Simulation summary

Crystal & Case & Theory & Remark & per-cell infrared absorption intensity for light polarized normal to the surface [km/mol] \\
\hline
hydroxylated (101) face of α-cristobalite SiO$_2$ with 4.9 OH nm⁻² present as single silanols & band of the Si-O stretch of O bonded to Si and Zn (mixed with the Zn-O stretch of O bonded to Si and Zn; one mode per cell) at the reacting site before the step Zn-O-H* + Hf(NMe2)4 → Zn-O-Hf(NMe2)3* + HNMe2 (earlier: ZnMe2 binds at O-H and loses Me as CH4, then H2O replaces the grafted group's Me with OH, releasing CH4), simulation cell of 1.6 nm² & r2SCAN+rVV10 & not checked against measurements & 160 \\